DFT results

Calculations on CaNaP (No. 189) with r²SCAN+rVV10 yield an average volume per atom of 24.2 Å3/atom.